First-principles data

Bi₃SbS₆ [R-3m, #166] (temperature: 900, bands: hse06, doping: 19) was studied in Boltzmann transport in two models of scattering (r2SCAN's bands fitted to HSE06's, without spin-orbit coupling), where its two-signed Seebeck coefficient at 900 K equals 0.0 μV/K.
Ca₂AgO₃ [P-1, #2] was studied in r2SCAN with independent particles and HSE06's gap, at long wavelengths, where its Δn(ω→0) in the IPA equals 2.110 and its static refractive index in the independent-particle approximation equals 2.92.
Ba3Lu4O9 [R3] (temperature: 300) was studied in Boltzmann equation in the hybrid HSE06, where its directionally averaged HSE06 κ_L at room temperature equals 1.46 W/m-K, its min. principal κ_L (300 K, BTE, HSE06) equals 1.41 W/m-K, its lattice thermal conductivity anisotropy ratio κ_max/κ_min at room temperature (BTE, HSE06) equals 1.10, its mean phonon Γ/ω (HSE06, 300 K) equals 6.0 % and its relative coherence contribution to the lattice thermal conductivity at room temperature (BTE, HSE06) equals 34.95 %.
Sc₂SbTe [Pmma, #51] was studied in r2SCAN+rVV10, where its net spin moment equals 0.00 μB/atom.
lead(II) telluride [P6₃/mmc, #194] (temperature: 300, bands: hse06, carriers: holes, doping: 19) was studied in strained cells' stresses (r2SCAN+rVV10), where its longitudinal (P-wave) modulus fed into AMSET equals 77 GPa.
Ru₄AlSi₃ [R-3m, #166] was studied in r²SCAN, where its ρ_calc equals 8.58 g cm⁻³, its energy relative to competing phases equals -8 meV atom⁻¹, its cohesive energy of the solid equals 6.08 eV atom⁻¹ and its electronic DOS g(E_F) equals 0.17 per eV per atom.
disilicon tritelluride [C2/m, #12] was studied in r²SCAN, where its ρ_calc equals 3.94 g cm⁻³, its energy relative to competing phases equals 27 meV atom⁻¹ and its cohesive energy of the solid equals 3.33 eV atom⁻¹. As measured, Si2Te3 (hexagonal, P-31c) has a density of 4.53 g/cm³ (X-ray).
LuB12 [Fm-3m] was studied in r²SCAN, where its heat of formation equals -0.26 eV atom⁻¹.